r2SCAN+rVV10 predicts that In<sub>3</sub>Zn<sub>4</sub>N<sub>5</sub>F<sub>2</sub> (space group I-4m2) has a density of 6.15 g/cm^3, an energy relative to competing phases of 19 meV/atom and an atomization energy per atom of 3.52 eV atom⁻¹. r2SCAN+rVV10 gives InCd<sub>3</sub>Rb<sub>2</sub>As<sub>4</sub> (space group Cm) a density of 5.36 g/cm^3, an energy relative to competing phases of 24 meV/atom, an atomization energy per atom of 2.47 eV atom⁻¹ and an electronic density of states at the Fermi level N(E<sub>F</sub>) of 0.30 per eV per atom. r2SCAN+rVV10 gives YCI (space group C2/m) a density of 5.13 g/cm^3, an energy relative to competing phases of -16 meV/atom, an atomization energy per atom of 5.55 eV atom⁻¹ and an electronic density of states at the Fermi level N(E<sub>F</sub>) of 0.33 per eV per atom. DFT (r2SCAN) predicts that Sn<sub>2</sub>Ba<sub>2</sub>TeS<sub>3</sub> (space group P1) has a density of 4.97 g/cm^3, an energy relative to competing phases of -4 meV/atom and an atomization energy per atom of 4.15 eV atom⁻¹.